First-principles data

The point defect Heᵢ[0] in Al₂CO (I4̄2d) (32-atom supercell, elemental reference states) was studied in DFT-HSE06 (remark: doubtful: it includes the strain energy of another functional's geometry), where its E_form equals 2.39 eV.

Within WC, the (010) surface of Hf₂ZrIrAu₂Al₃ (Amm2) (17.5 Å thick layer) is found to have a density of states N(E) averaged over approximately EF ± 0.2 eV of 0.569 states/eV per atom.

Within DFT-r2SCAN, the point defect Nb(Ta) in monoclinic LaTaO₄ (sublattice concentration 1/4) is found to have a lattice parameter a of 7.661 Å, a unit cell dimension b of 5.576 Å, a lattice parameter c of 7.827 Å, a mean distance between the dopant and its 6 nearest neighbours of 1.997 Å and a volume change per atom of -0.035 %.

Fe substituting for Pt (next to 2 Ga, 8 Pt and 2 Ti) in TiPt6Ga (P4/mmm) (1 in 24) was studied in DFT-PBEsol, where its substitutional energy equals 0.62 eV.

Within HISS, a neutral Cu vacancy in Sc4Pt2AgCu (R-3m) (32-atom cell) is found to have a density of states N(E) averaged over approximately EF ± 0.4 eV of 0.480 states/eV per atom.

The point defect In(Zn) (site 1 of 2) in Au₈AgZn₅ (I4̄) (sublattice concentration 1/10) was studied in DFT-PBEsol, where its density of states N(E) averaged over approximately EF ± 0.4 eV equals 0.280 states/eV per atom.

Co₄Pd₅Ni₄ (I4/m) was studied in PET-OMat-S (machine-learned potential), where its cell volume per atom equals 12.7 A^3/atom.

Within r2SCAN+SOC, the (101) surface of PdSe (P4₂/mmc) (12.7 Å thick layer) is found to have a density of states N(E) averaged over approximately EF ± 0.2 eV of 0.153 states/eV per atom.

Within r2SCAN+D3(BJ), Hf₂SnSe₄Te₂ (P3m1) is found to have a density of states N(E) averaged over approximately EF ± 0.4 eV of 0.166 states/eV per atom.

The (100) surface of Pd₇In (I4/mmm) (3.9 Å thick layer) was studied in DFT-r2SCAN, where its γ_surf equals 1.64 J/m2.

Ti₆NO (P3̄1c) was studied in DFT-PBEsol (remark: without LO-TO splitting), where its highest optical phonon frequency at Γ equals 571 1/cm.

Within r2SCAN+rVV10, a nanosheet of FePbO₃ (R3̄) (2-layer-thick film) is found to have an energy of cleavage of 0.23 J/m2.